DFT results

Compound, Case, Functional, Remark, Result
bare Mo(110), "reaction AlEt3 → C6H14Al* + H* (by C-H scission; AlEt3 = triethylaluminium) at a full inhibitor layer of butanethiol (bound by BuSH → C4H9S* + ½ H2; 5.9 per nm²), less one molecule per cell,, 1.54 nm² cell", optB88-vdW//r²SCAN+rVV10, "not checked against measurements; the inhibitors move aside, over an unknown barrier", energy change of reaction from isolated reactants to adsorbed products 0.97 eV
Ru(0001) with 1.0×10¹⁴ Br/cm² on its terrace, "etch step *Ru + *Br → RuBr(g) (the Ru is an adatom, and takes Br from the terrace), surface unit cell of 1.01 nm²", RPBE//r²SCAN+rVV10, not checked against measurements; the open-shell product is less sure, overall reaction energy to the desorbed products 4.54 eV; desorption energy of the gaseous product from its lowest adsorbed form found 4.70 eV